Computed values

When the etch step (*O)3Si(NH2) + HF(g) + H2O(g) → (*O)2SiF(NH2) + *OH + H2O(g) (HF breaking the Si-O back bond, with H2O as the proton's relay) on α-SiO2 (cristobalite) (101) functionalized with 4.9 NH2 groups per nm² (1.63 nm² cell) is calculated with r²SCAN+rVV10 (remark: the surface is metastable, as it has a lower form), the ΔZPE‡ (relative to the adsorbed state) is -0.09 eV, the ΔZPE (separated reactants → TS) is 0.12 eV, the ΔZPE for co-adsorption of both molecules prior to reaction is 0.20 eV and the ZPVE term in ΔEr (sep. reactants → sep. products) is 0.13 eV.